Al4HfO10Ti (Amm2, No. 38)
functional: DFT-PBEsol
remark: without LO-TO splitting
top zone-centre optical mode: 856 cm⁻¹

CuInSnTe4 (I-4, No. 82)
functional: DFT (LDA)
volume: 31 Å³ per atom

beta-tin(II) telluride, -1% biaxial strain in the (111) plane
functional: PBEsol+SOC
min. optical phonon freq. at Γ (imag. as negative): 18.69 cm⁻¹

lanthanum tantalate (LaTaO4) (I4_1/a, No. 88), +1.2% biaxial strain in the (001) plane
functional: DFT (r2SCAN)
energy difference ΔE with respect to the unstrained lattice: 3.175 meV atom⁻¹
average in-plane stress (tensile positive): 2.933 GPa

BaCuSb2Sr (Cmc2_1, No. 36)
functional: MACE-MPA-0 (machine-learned potential)
bulk modulus K: 20 GPa

AlCuIrPd (F-43m, No. 216)
functional: MACE-MPA-0 (machine-learned potential)
min. optical phonon freq. at Γ (imag. as negative): 140.8 cm⁻¹

FeHgPt2 (P4/mmm, No. 123), on the lattice of FePt2Zn
functional: hybrid DFT (HSE06)
average DOS within approximately ±0.2 eV of the Fermi level: 0.255 states/eV per atom
spin polarization around the Fermi energy: -38.84 %
largest on-site spin moment: 3.599 Bohr magnetons

Au2CaPt (P4/mmm, No. 123)
functional: MACE-MPA-0 (machine-learned potential)
formation energy per atom: -0.6 eV per atom